Computed values

DFT-PBEsol gives Cd3ZnTe4 (010) (Cm) (d_slab = 9.0 Å) an ionisation energy of 5.4 eV.

PBEsol+D3(BJ) gives In5P3Sb2 (100) (Imm2) (d_slab = 6.5 Å) an electron affinity χ of 4.4 eV.

DFT-PBE gives the point defect Al_{Si} (site 1 of 8) in GeSi4 (Cm) (1 out of 24) an energy of substitution of 0.7 eV.

DFT-r2SCAN gives Si3C (Imm2) a DOS within ~0.4 eV of EF of 0.105 states/eV per atom, an isotropic shear modulus μ (Hill approximation) of 95.59 GPa, a Young's modulus (Voigt–Reuss–Hill average) of 232.3 GPa, a mixing energy relative to Si and C in the P63/mmc structure of 114.5 meV/atom, a Poisson's ratio (Voigt–Reuss–Hill average) of 0.215 and an empirical Vickers hardness estimate of 14.43 GPa.

DFT-r2SCAN predicts that the point defect V_{O}⁰ (next to 1 Sn and 1 Zr) in Ba2ZrSnO6 (P4/mmm) (30-atom cell, chemical potentials of the pure elements) has a formation energy E_f of 4.8 eV.

optB88-vdW gives a sheet of W2SSe3 (Pmc21) (1 layer) a conduction-band effective mass of 0.35 m_0.

DFT-r2SCAN gives Nb substituting for Ti in TiSi (Cmmm) (1 in 16) a DOS within ~0.4 eV of EF of 0.575 states/eV per atom.

DFT-r2SCAN predicts that a two-dimensional structure of WMo3Se2Te6 has a DOS within ~0.4 eV of EF of 0.248 states/eV per atom.

DFT-PBE gives a neutral Be vacancy (site 2 of 2) in Be3ZnO4 (Amm2) (32-atom cell) a net spin magnetic moment per cell of 1.953 μ_B and a maximum local spin moment of 0.284 μ_B.

DFT-PBEsol predicts that TaAl (10-10) (R-3m) (d_slab = 6.8 Å) has an electron work function of 4.2 eV.

DFT-PBE gives a two-dimensional structure of PtS2 (P-3m1) (layer count 3) a calculated min. direct gap of 1.106 eV.

rSCAN gives Cr3S4-type Co3Se4 (001) (d_slab = 15.8 Å) (remark: doubtful: it includes the strain energy of another functional's geometry) a γ_surf of 1.2 J/m^2.

DFT-PBEsol predicts that the point defect Pd_{Co} (site 1 of 2) in LiCo2 (P6_3/mmc) (1 out of 24) has an energy of substitution of -0.4 eV.

PBE+D3 gives BeBrCl (Ima2) (remark: doubtful: it includes the strain energy of another functional's geometry) a ΔH_mix relative to BeCl2 (Ibam) and BeBr2 (Ibam) of 5.208 meV/atom.

MEAM (force field) gives Mn (Fm-3m) a speed of sound (longitudinal, polycrystalline) of 5.095 km/s, a vt (polycrystal) of 2.333 km/s and an elastic-constant Debye temperature TD of 337.1 K. Measurements on Mn (A12, I-43m) find a transverse speed of sound of 3280 m/s. Measurements on Mn (I-43m) find a longitudinal speed of sound of 5.56 km/s (298 K). Measurements on Mn (cubic (complex), I-43m) find a Debye temperature of 410 K (calorimetric).

DFT-PBEsol gives Hf2CN (Pmmn) an E_f of -1.6 eV per atom.